Calculated properties

compound  symmetry  system  method  remark  result
triclinic Re2S3Se  P-1  -  rev-vdW-DF2  -  unit cell dimension a 6.441 Å; unit-cell edge length b 6.454 Å; lattice parameter c 6.596 Å; ρ 7.926 g cm⁻³; average nearest-neighbour interatomic distance 2.391 Å; mean interlayer distance 6.154 Å
Cs2MgCdP2  P-4m2  Ag substituting for Cd, 1 in 8  DFT-r2SCAN  -  unit cell dimension a 4.505 Å; lattice parameter c 8.721 Å; average bond length at the dopant site (4 nearest neighbors) 2.705 Å; lattice volume change on a per-atom basis -0.285 %
LaC8  P6/mmm  -  DFT-PBEsol  -  average volume per atom 11.2 Å^3/atom
triclinic W2Nb2S5Se3  P1  Br substitutional on Se (site 1 of 3), 1 out of 6  optB88-vdW  -  D(E) averaged from about 0.4 eV below to about 0.4 eV above EF 0.398 states/eV per atom
trigonal Au2Sr2Ba5  P-3m1  -  MACE-MPA-0 (machine-learned potential)  -  enthalpy of formation -0.29 eV atom⁻¹
tetragonal Zn3Ta  P4/mmm  Ga substitutional on Zn (next to 4 Ta and 8 Zn), 1 out of 24  r2SCAN+SOC  doubtful: it includes the strain energy of another functional's geometry  substitution energy 0.27 eV
tetragonal bismuth oxide bromide  P4/nmm  neutral Bi vacancy, 24 atoms per supercell, pure elements as reference  r2SCAN+D3(BJ)  -  formation enthalpy 7.22 eV
(11-20) trigonal CdCrO6I surface  P312  film 5.1 angstroms in thickness  DFT-HSE06  not the ground state  calculated VBM–CBM gap 2.40 eV
(0001) hexagonal WCa3N3 surface  P63/m  film 12.5 angstroms in thickness  DFT-r2SCAN  doubtful  work function φ 2.81 eV
monoclinic MnGa2O4 (manganese gallate)  C2/m  (110) surface, film 8.6 angstroms in thickness  PBEsol+DMFT  not the ground state  largest screened d-shell local moment in the paramagnetic phase 4.834 μB; max. instantaneous d moment 4.851 μB
orthorhombic Ni2Y5As  Fmmm  neutral Y self-interstitial, 32 atoms per supercell, pure elements as reference  r2SCAN+rVV10  doubtful: it includes the strain energy of another functional's geometry  formation enthalpy 3.26 eV
tetragonal PdBr2 (palladium bromide)  P42/mnm  Se substitutional on Br, x_Se = 25%  DFT (LDA)  -  D(E) averaged from about 0.4 eV below to about 0.4 eV above EF 0.617 states/eV per atom
(001) orthorhombic VTi3C3 surface  Cmcm  film 8.6 angstroms in thickness  DFT-PBEsol  -  D(E) averaged from about 0.2 eV below to about 0.2 eV above EF 0.467 states/eV per atom
hexagonal Zn2Sr2Sb2O  P63/mmc  neutral Sr vacancy (3-fold site), simulation box of 42 atoms  B1WC  doubtful: a hybrid seldom loses a moment, so this one has probably kept a false state from its start  calculated max. energy gap near EF 0.852 eV; calculated gap between the highest occupied and lowest unoccupied levels 0.000 eV; net spin magnetic moment per cell 0.000 μB; highest spin moment of any atom 0.000 μB
tetragonal Al6CoRu5  P4/mmm  neutral N interstitial, 24 atoms per supercell, pure elements as reference  DFT-HSE06  doubtful: it includes the strain energy of another functional's geometry  formation enthalpy 0.07 eV
tetragonal UNa4O5  I4/m  neutral Na self-interstitial, 40 atoms per supercell, pure elements as reference  DFT-HSE06  doubtful: it includes the strain energy of another functional's geometry  formation enthalpy 1.44 eV